Calculated properties

LAK on r²SCAN geometries gives an O atom (bonded to 1 In and 2 Ga; to 1 In and 3 Ga without the defect; 2.98 Å from the defect) at an O vacancy holding one H (charge -1; as H on metal; the missing O was bonded to 1 In and 2 Ga; nearest metals In at 1.6 Å, Ga at 1.7 Å, Ga at 2.0 Å, Zn at 3.4 Å and In at 3.8 Å) in amorphous In-Ga-Zn oxide (In:Ga:Zn = 1:2:1) (remark: such values missed their lab check; a learned potential made the glass; metals trap two of the electrons, and in HSE06 such forms are almost never as stable as charge +1) a ¹⁷O NMR quadrupolar coupling parameter C_Q of 4.57 MHz. r2SCAN meta-GGA predicts that an O atom (bonded to 2 In, 1 Ga and 1 Zn at 1.87 to 2.44 Å) in amorphous In-Ga-Zn-O (In:Ga:Zn = 1:1:2) (quenched sample no. 5, free of defects) (remark: such values missed their lab check; a learned potential made the glass) has a ¹⁷O NMR quadrupolar coupling parameter C_Q of 4.77 MHz and a quadrupole asymmetry parameter η of 0.58. LAK on r²SCAN geometries gives an O atom (bonded to 2 In, 1 Ga and 1 Zn at 1.89 to 2.28 Å) in non-crystalline InGaZnO4 formed by cooling at 270 kelvin per picosecond (quenched sample no. 5, free of defects) (remark: such values missed their lab check; a learned potential made the glass) a ¹⁷O NMR quadrupolar coupling parameter C_Q of -1.33 MHz. HSE06 on r²SCAN geometries predicts that an O atom (bonded to 2 In and 1 Zn; to 3 In and 1 Zn without the defect; 2.62 Å from the defect) at an O vacancy (charge 0; the missing O was bonded to 4 In; nearest metals In at 2.1 Å, In at 2.2 Å, In at 2.6 Å, In at 2.7 Å and Zn at 3.3 Å) in amorphous In-Zn oxide (In:Zn = 5:1) (remark: such values missed their lab check; a learned potential made the glass; the structure isn't a minimum in HSE06) has a ¹⁷O NMR quadrupolar coupling parameter C_Q of 3.72 MHz. r2SCAN meta-GGA predicts that an O atom (bonded to 3 In; 3.10 Å from the defect) at an O vacancy (charge 0; the missing O was bonded to 3 In; nearest metals In at 1.5 Å, In at 1.9 Å, In at 2.9 Å, In at 3.5 Å and In at 3.7 Å) in amorphous In-Ga-Zn-O (In:Ga:Zn = 4:1:1) (remark: such values missed their lab check; a learned potential made the glass; the structure isn't a minimum in HSE06) has a ¹⁷O NMR quadrupolar coupling parameter C_Q of 4.80 MHz and a quadrupole asymmetry parameter η of 0.88. LAK on r²SCAN geometries predicts that an O atom (bonded to 4 In at 2.06 to 2.23 Å) in amorphous indium-zinc oxide (2:1 In:Zn) (quenched sample no. 1, free of defects) (remark: such values missed their lab check; a learned potential made the glass) has a ¹⁷O NMR quadrupolar coupling parameter C_Q of -2.20 MHz. r2SCAN meta-GGA gives an O atom (bonded to 1 In and 3 Zn; 3.43 Å from the defect) at an O vacancy (charge 0; the missing O was bonded to 3 In and 1 Zn; nearest metals In at 2.0 Å, In at 2.0 Å, In at 2.7 Å, Zn at 2.7 Å and Zn at 2.9 Å) in amorphous indium-zinc oxide (1:3 In:Zn) (remark: such values missed their lab check; a learned potential made the glass; it may ionize in a larger cell) a ¹⁷O NMR quadrupolar coupling parameter C_Q of 3.98 MHz and a quadrupole asymmetry parameter η of 0.40. r2SCAN meta-GGA predicts that an O atom (bonded to 2 In and 1 Ga; 3.40 Å from the defect) at interstitial H (charge -1; as a hydroxyl; nearest metals Zn at 2.6 Å, Ga at 2.6 Å, Ga at 2.7 Å, In at 3.3 Å and In at 3.3 Å) in amorphous In-Ga-Zn oxide (In:Ga:Zn = 1:3:2) (remark: such values missed their lab check; a learned potential made the glass; metals trap two of the electrons, and in HSE06 such forms are almost never as stable as charge +1) has a ¹⁷O NMR quadrupolar coupling parameter C_Q of 3.75 MHz and a quadrupole asymmetry parameter η of 0.29. LAK on r²SCAN geometries gives an O atom (bonded to 2 In, 1 Ga and 1 Zn at 1.82 to 2.31 Å) in amorphous In-Ga-Zn-O (In:Ga:Zn = 3:1:2) (quenched sample no. 5, free of defects) (remark: such values missed their lab check; a learned potential made the glass) a ¹⁷O NMR quadrupolar coupling parameter C_Q of 2.79 MHz. r2SCAN meta-GGA predicts that an O atom (bonded to 3 In; 3.91 Å from the defect) at interstitial H (charge -1; as a hydroxyl; nearest metals In at 2.6 Å, In at 2.6 Å, In at 2.8 Å, In at 2.9 Å and In at 3.0 Å) in In2O3 with an amorphous structure (remark: such values missed their lab check; a learned potential made the glass; it may ionize in a larger cell; metals trap two of the electrons, and in HSE06 such forms are almost never as stable as charge +1; includes a lasting rearrangement of the glass) has a ¹⁷O NMR quadrupolar coupling parameter C_Q of 4.95 MHz and a quadrupole asymmetry parameter η of 0.65. LAK on r²SCAN geometries gives an O atom (bonded to 3 In and 1 Zn at 1.99 to 2.28 Å) (the lower in coupling of 2 such) in amorphous In-Ga-Zn-O (In:Ga:Zn = 5:1:3) (quenched sample no. 3, free of defects) (remark: such values missed their lab check; a learned potential made the glass) a ¹⁷O NMR quadrupolar coupling parameter C_Q of -2.70 MHz. r2SCAN meta-GGA gives an O atom (bonded to 2 In and 1 Ga; 3.10 Å from the defect) at interstitial H (charge -1; as a hydroxyl; nearest metals Zn at 2.5 Å, Zn at 2.5 Å, In at 2.6 Å, In at 2.9 Å and In at 3.0 Å) in amorphous In-Ga-Zn-O (In:Ga:Zn = 4:2:3) (remark: such values missed their lab check; a learned potential made the glass; it may ionize in a larger cell; metals trap two of the electrons, and in HSE06 such forms are almost never as stable as charge +1; the sign means little, as η is near 1) a ¹⁷O NMR quadrupolar coupling parameter C_Q of 3.96 MHz and a quadrupole asymmetry parameter η of 0.96. HSE06 on r²SCAN geometries gives an O atom (bonded to 1 In and 2 Ga; 2.85 Å from the defect) at interstitial H (charge -1; as H on metal; nearest metals In at 1.8 Å, Ga at 2.1 Å, Ga at 3.1 Å, Ga at 3.4 Å and Ga at 3.7 Å) in amorphous indium-gallium oxide (1:2 In:Ga) (remark: such values missed their lab check; a learned potential made the glass; usually not the lowest form at this charge) a ¹⁷O NMR quadrupolar coupling parameter C_Q of 6.49 MHz. HSE06 on r²SCAN geometries predicts that an O atom (bonded to 3 In and 1 Zn at 2.01 to 2.21 Å) in amorphous In-Ga-Zn oxide (In:Ga:Zn = 2:1:1) (defect-free, quenched sample 7) (remark: such values missed their lab check; a learned potential made the glass) has a ¹⁷O NMR quadrupolar coupling parameter C_Q of -1.65 MHz. r2SCAN meta-GGA gives an O atom (bonded to 3 Ga; 3.15 Å from the defect) at an O vacancy (charge 0; the missing O was bonded to 3 Ga; nearest metals Ga at 1.5 Å, Ga at 1.8 Å, Ga at 2.1 Å, Ga at 3.2 Å and Ga at 3.5 Å) in amorphous In-Ga oxide (In:Ga = 1:5) (remark: such values missed their lab check; a learned potential made the glass) a ¹⁷O NMR quadrupolar coupling parameter C_Q of 3.56 MHz and a quadrupole asymmetry parameter η of 0.24. HSE06 on r²SCAN geometries gives an O atom (bonded to 4 Ga at 1.87 to 2.32 Å) in Ga2O3 with an amorphous structure (quenched sample no. 1, free of defects) (remark: such values missed their lab check; a learned potential made the glass; the sign means little, as η is near 1) a ¹⁷O NMR quadrupolar coupling parameter C_Q of -2.32 MHz. HSE06 on r²SCAN geometries predicts that an O atom (bonded to 2 Ga and 1 Zn; 3.84 Å from the defect) at interstitial H (charge +1; as a hydroxyl; nearest metals Ga at 2.4 Å, Ga at 2.5 Å, Ga at 2.5 Å, Zn at 2.6 Å and Zn at 2.7 Å) in amorphous gallium-zinc oxide (1:1 Ga:Zn) (remark: such values missed their lab check; a learned potential made the glass) has a ¹⁷O NMR quadrupolar coupling parameter C_Q of -3.56 MHz. r2SCAN meta-GGA gives an O atom (bonded to 1 In and 3 Zn; 3.55 Å from the defect) at an O vacancy (charge 0; the missing O was bonded to 3 In and 2 Zn; nearest metals In at 1.5 Å, Zn at 2.2 Å, Zn at 2.3 Å, In at 2.6 Å and In at 2.6 Å) in amorphous indium-zinc oxide (1:5 In:Zn) (remark: such values missed their lab check; a learned potential made the glass) a ¹⁷O NMR quadrupolar coupling parameter C_Q of 1.94 MHz and a quadrupole asymmetry parameter η of 0.77. r2SCAN meta-GGA predicts that an O atom (bonded to 1 In, 1 Ga and 1 Zn at 1.85 to 2.09 Å) in amorphous In-Ga-Zn-O (In:Ga:Zn = 3:2:1) (quenched sample no. 2, free of defects) (remark: such values missed their lab check; a learned potential made the glass) has a ¹⁷O NMR quadrupolar coupling parameter C_Q of 5.55 MHz and a quadrupole asymmetry parameter η of 0.62. LAK on r²SCAN geometries gives an O atom (neighbours Zn at 1.83 Å (which has 3 O), Zn at 1.90 Å (4 O), Zn at 1.94 Å (4 O); 2.76 Å from the defect) at an O vacancy holding one H (charge +1; as H on metal; the missing O was bonded to 1 Ga and 2 Zn; nearest metals Ga at 1.9 Å, Zn at 2.0 Å, Zn at 2.6 Å, Zn at 2.8 Å and Zn at 2.9 Å) in amorphous gallium-zinc oxide (1:5 Ga:Zn) (remark: such values missed their lab check; a learned potential made the glass; includes a lasting rearrangement of the glass) a ¹⁷O NMR quadrupolar coupling parameter C_Q of 3.96 MHz and a quadrupole asymmetry parameter η of 0.59. HSE06 on r²SCAN geometries gives an O atom (bonded to 3 In and 1 Ga; 3.91 Å from the defect) at interstitial H (charge +1; as a hydroxyl; nearest metals Ga at 2.4 Å, In at 2.6 Å, In at 2.7 Å, In at 3.0 Å and Ga at 3.3 Å) in amorphous In-Ga-Zn oxide (In:Ga:Zn = 2:2:1) (remark: such values missed their lab check; a learned potential made the glass; includes a lasting rearrangement of the glass) a ¹⁷O NMR quadrupolar coupling parameter C_Q of 2.15 MHz. HSE06 on r²SCAN geometries gives an O atom (bonded to 3 In and 1 Zn at 1.94 to 2.16 Å) in amorphous In-Ga-Zn-O (In:Ga:Zn = 1:1:4) (quenched sample no. 2, free of defects) (remark: such values missed their lab check; a learned potential made the glass) a ¹⁷O NMR quadrupolar coupling parameter C_Q of 1.72 MHz. LAK on r²SCAN geometries predicts that an O atom (bonded to 2 In and 2 Ga; to 1 In and 2 Ga without the defect; 2.88 Å from the defect) at interstitial H (charge -1; as a hydroxyl; nearest metals In at 2.6 Å, Ga at 2.6 Å, In at 2.8 Å, In at 2.8 Å and In at 3.1 Å) in amorphous indium-gallium oxide (3:1 In:Ga) (remark: such values missed their lab check; a learned potential made the glass; it may ionize in a larger cell; metals trap two of the electrons, and in HSE06 such forms are almost never as stable as charge +1; includes a lasting rearrangement of the glass) has a ¹⁷O NMR quadrupolar coupling parameter C_Q of -1.83 MHz. LAK on r²SCAN geometries predicts that an O atom (bonded to 2 In and 2 Zn; 3.56 Å from the defect) at an O vacancy (charge +2; the missing O was bonded to 1 In and 3 Zn; nearest metals Zn at 1.9 Å, In at 2.1 Å, Zn at 2.2 Å, Zn at 3.1 Å and Zn at 3.2 Å) in amorphous indium-zinc oxide (1:1 In:Zn) (remark: such values missed their lab check; a learned potential made the glass) has a ¹⁷O NMR quadrupolar coupling parameter C_Q of 1.02 MHz. r2SCAN meta-GGA predicts that an O atom (bonded to 3 In and 1 Zn at 2.02 to 2.23 Å) in amorphous In-Ga-Zn-O (In:Ga:Zn = 5:1:6) (quenched sample no. 1, free of defects) (remark: such values missed their lab check; a learned potential made the glass) has a ¹⁷O NMR quadrupolar coupling parameter C_Q of 2.13 MHz and a quadrupole asymmetry parameter η of 0.48. HSE06 on r²SCAN geometries gives an O atom (bonded to 2 Ga and 1 Zn; 2.89 Å from the defect) at an O vacancy (charge 0; the missing O was bonded to 2 Ga and 2 Zn; nearest metals Ga at 1.6 Å, Ga at 1.7 Å, Zn at 2.6 Å, Zn at 2.8 Å and Zn at 3.3 Å) in amorphous gallium-zinc oxide (1:2 Ga:Zn) (remark: such values missed their lab check; a learned potential made the glass; includes a lasting rearrangement of the glass) a ¹⁷O NMR quadrupolar coupling parameter C_Q of 4.70 MHz. r²SCAN with semicore states predicts that an O atom (bonded to 2 In and 2 Ga at 1.84 to 2.59 Å) in amorphous indium-gallium oxide (2:1 In:Ga) (quenched sample no. 2, free of defects) (remark: such values missed their lab check; a learned potential made the glass) has a ¹⁷O NMR quadrupolar coupling parameter C_Q of 4.02 MHz. LAK on r²SCAN geometries predicts that an O atom (bonded to 2 In and 2 Zn; 3.01 Å from the defect) at an O vacancy (charge +2; the missing O was bonded to 1 In, 1 Ga and 2 Zn; nearest metals Zn at 2.1 Å, Zn at 2.2 Å, In at 2.4 Å, Ga at 2.5 Å and In at 3.0 Å) in amorphous In-Ga-Zn-O (In:Ga:Zn = 2:1:3) (remark: such values missed their lab check; a learned potential made the glass) has a ¹⁷O NMR quadrupolar coupling parameter C_Q of 2.67 MHz.